formula  case  theory  remark  log10 of the permeability in mol/(m s Pa) (that cell's, dilute gas, 25 °C)
GeSe₂ in the amorphous state  one CO2 molecule, bottleneck of one cell, d(center–nearest atom) = 1.75 Å in the unperturbed host, guest–host d_min = 2.99 Å for C···Se  transition-state theory on r2SCAN+rVV10  not checked against measurements; a learned potential made the glass; may hold only below about 10^5 Pa; counted from a lower form of the glass; uncertain by an order of magnitude or more; a real film may be far more permeable  -31.0